DFT results

compound; symmetry; functional; Fermi-level density of states [per eV per atom]
intermetallic Pt₂AgZn₃; P4/mmm; r2SCAN; 0.23
Sr₂Pd₄GaSi₃ (strontium palladium gallium silicide); P4̄m2; r2SCAN; 0.49
Mn₂Se₃S; Pm; r2SCAN+rVV10; 0.23
Ba₃ScTi₂O₈ (barium scandium titanium oxide); P3̄m1; r2SCAN+U; 0.23
CaAu2ZnGa2; P-3m1; r2SCAN; 0.31
intermetallic TaV₂Rh; Ama2; r2SCAN; 0.51
CaSc₂Pd₄Ge₄ (calcium scandium palladium germanide); Immm; r2SCAN; 0.30
NiPt5Sb; P4/mmm; r2SCAN; 0.60